Computed values

r2SCAN+rVV10 gives the (01-12) surface of 6R-CaSi2 in R-3m a surface energy per unit area of 1.15 J/m2.
r2SCAN+rVV10 predicts that arsenopyrite-type FeAsTe (100) (nonmagnetic calculation) has a surface energy per unit area of 1.07 J/m2.
r2SCAN+rVV10 gives CdSiN2 (101) in I-42d a surface energy per unit area of 2.29 J/m2.
r2SCAN+rVV10 gives Li2ReBr6 (0001) in R-3 a surface energy per unit area of 0.11 J/m2.
DFT (r2SCAN) predicts that 6H-perovskite Ba3NiRu2O9 (0001) has a surface energy per unit area of 1.00 J/m2.
r2SCAN+rVV10 predicts that InAlN2 (01-13) in P3m1 (remark: may be polar) has a surface energy per unit area of 2.13 J/m2.
DFT (r2SCAN) predicts that Rh6CuIn3Ga2 (100) in Cmmm has a surface energy per unit area of 1.58 J/m2.
DFT (r2SCAN) predicts that ThFe3Al2 (30-31) in P6/mmm has a surface energy per unit area of 1.77 J/m2.